First-principles data

| compound | symmetry | theory | crystal density [g/cm³] | mean nearest-neighbour distance [Å] | lattice constant a [Å] | lattice parameter c [Å] | average distance from the Co site to its 14 nearest neighbors [Å] |
|---|---|---|---|---|---|---|---|
| TaCoNiAl | P4mm | PBEsol | 10.73 | 2.491 | 2.763 | 6.600 | 2.709 |